Simulation summary

Q: What does r2SCAN+U give for MgVO3 [P-1]?
A: The formation energy is -2.73 eV per atom.

Q: What does r2SCAN+rVV10 give for Ba2CdSb2 [Cmc21]?
A: The formation energy is -1.07 eV per atom.

Task: estimate the r2SCAN meta-GGA result for Hf5Ga2C3 [R-3m] (non-spin-polarized).
Answer: formation energy -0.91 eV per atom

Q: What does r2SCAN meta-GGA give for Re5Co [Cmmm]?
A: The formation energy is 0.10 eV per atom.

Task: estimate the r2SCAN+rVV10 result for Cu2CdSiSe2S2 [C2].
Answer: formation energy -0.55 eV per atom

Task: estimate the HSEsol result for YInS3 [P212121].
Answer: formation energy -1.49 eV per atom

Task: estimate the r2SCAN+rVV10 result for ε-Ag2V4O11 [C2/m].
Answer: formation energy -2.15 eV per atom

Task: estimate the r2SCAN+rVV10 result for AgCd2GaTe4 [I-42m].
Answer: formation energy -0.40 eV per atom